First-principles data

the gas-phase reaction Ru(dmap)3 → Ru(dmap)2 + dmap, dmap: 1-dimethylamino-2-propoxo / PBE0-D3(BJ) / Ru-O distance to the leaving ligand in the reactant: 2.022 Å / Ru-N distance to the leaving ligand in the reactant: 2.300 Å / total Wiberg-Mayer bond order to the leaving ligand: 0.79 / Bader charge on the leaving ligand in the reactant: -0.55 e / electronic dissociation energy to unrelaxed fragments: 478 kJ/mol
formation of Si(CH₃)₃(N(CH₃)₂) and SiH₃Cl from SiCl(CH₃)₃ and SiH₃N(CH₃)₂ by gas-phase ligand exchange / ωB97M-V//ωB97X-D3(BJ) (remark: not checked against measurements) / reaction enthalpy at 298 K: 15.5 kJ/mol / Gibbs energy of reaction at 100 °C and 1 bar: 18.5 kJ/mol / Gibbs energy of reaction at 200 °C and 1 bar: 19.7 kJ/mol / Gibbs energy of reaction at 300 °C and 1 bar: 21.0 kJ/mol / Gibbs energy of reaction at 400 °C and 1 bar: 22.4 kJ/mol
gas-phase reaction WCl5(PMe3) → WCl5 + PMe3 / a collision-limit estimate on PBE0-D3(BJ) (remark: not checked against measurements; spin-orbit coupling is treated only roughly) / log10 of an upper bound on the high-pressure rate constant in s⁻¹ (200 °C): 1.4 / log10 of an upper bound on the high-pressure rate constant in s⁻¹ (300 °C): 4.3 / log10 of an upper bound on the high-pressure rate constant in s⁻¹ (400 °C): 6.4
loss of one N atom from adsorbed CCN to the surface, forming C2* and N*, on Si-terminated MoSi₂(112) in the tetragonal phase / RPBE//rev-vdW-DF2 (remark: a much lower path may exist) / activation barrier from the adsorbed reactant: 2.09 eV